{"formula": "orthorhombic TiNbSi", "sg": "Ima2", "xc": "vdW-DF-cx", "remark": "doubtful: it includes the strain energy of another functional's geometry", "alloy formation enthalpy from the I4/mcm parent compounds Ti₂Si and Nb₂Si [meV/atom]": -24.42}